## a shorted capacitor of polar (Pca21) Hf0.5Zr0.5O2 (001) between Ti-ended TiC(111) electrodes, 8 cation planes thick, ordered alloy, rock-salt TiC strained to fit the film, abrupt single-domain model, polarization counted from cubic fluorite, polarized from bottom to top, with one O moved from the film's outermost layer into the electrode at the top interface, one per 79 Å², neutral cell, planes counted from the interface that the polarization points away from
r2SCAN+rVV10 results
remark: not checked against measurements; an electrode reconstructed; the defect may be spread over several sites; the film became distorted at an interface
average Bader charge of the cations in cation plane 1: 2.20 e
average Bader charge of the cations in cation plane 2: 2.67 e
average Bader charge of the cations in cation plane 3: 2.67 e
average Bader charge of the cations in cation plane 4: 2.67 e
average Bader charge of the cations in cation plane 5: 2.67 e
average Bader charge of the cations in cation plane 6: 2.64 e

## wurtzite Al0.67Sc0.33N(0001) grown on W(110) and capped with Al(111), under short-circuit conditions, 8 cation planes thick, ordered alloy with zigzag chains of the rarer cation, bcc W and fcc Al strained to fit the film, abrupt single-domain model, polarized toward the top interface, planes counted from the interface that the polarization points away from
r2SCAN+rVV10 results
remark: not checked against measurements
average Bader charge of the cations in cation plane 1: 2.18 e
average Bader charge of the cations in cation plane 2: 2.22 e
average Bader charge of the cations in cation plane 3: 2.23 e
average Bader charge of the cations in cation plane 4: 2.23 e
average Bader charge of the cations in cation plane 5: 2.23 e
average Bader charge of the cations in cation plane 6: 2.22 e

## MoSi2(110)/w-Al0.86Sc0.14N(0001)/MoSi2(110) heterostructure under short-circuit boundary conditions, 8 cation planes thick, ordered alloy with zigzag chains of the rarer cation, tetragonal MoSi2 strained to fit the film, abrupt single-domain model, planes counted from the interface that the polarization points away from
r2SCAN+rVV10 results
remark: not checked against measurements; the electrode is strained by up to 7.5%; an electrode reconstructed
average Bader charge of the cations in cation plane 1: 2.31 e
average Bader charge of the cations in cation plane 2: 2.32 e
average Bader charge of the cations in cation plane 3: 2.32 e
average Bader charge of the cations in cation plane 4: 2.32 e
average Bader charge of the cations in cation plane 5: 2.32 e
average Bader charge of the cations in cation plane 6: 2.32 e